Computed values

ordered Mg₀.₄Cd₀.₆S₀.₆Se₀.₄ (R3m), (0001) in-plane biaxial strain of +3%, no out-of-plane cell relaxation by PET-MAD-S 1.6+D3(BJ) (machine-learned potential) -> wavenumber of the lowest-lying optical phonon at the Brillouin zone centre (negative if imaginary) 31.15 1/cm